crystal & method & remark & E_ad, free-atom reference (negative for exothermic adsorption) [eV] \\
\hline
single Ru adatom on one layer of pseudomorphic Zn on Cu(111) & RPBE & the same calculation in r2SCAN+rVV10 missed its lab check on metal adatoms; the adatom is metastable, as it's lower once it enters or rearranges the surface; functionals disagree on its spin; the added element's arrangement is assumed & -3.899 \\
Mo/Ru(0001) (single Mo adatom, 0.25 ML N) & r2SCAN+rVV10 & this method missed its lab check on metal adatoms; the slab's magnetism may be an artefact; the added element's arrangement is assumed & -4.452 \\
a single Ni adatom on W(110) & r2SCAN+rVV10 & this method missed its lab check on metal adatoms & -4.768 \\
single Cu adatom on Mo(110) with 0.25 ML Bi substituted into the top layer & RPBE & the same calculation in r2SCAN+rVV10 missed its lab check on metal adatoms; the added element's arrangement is assumed & -2.437 \\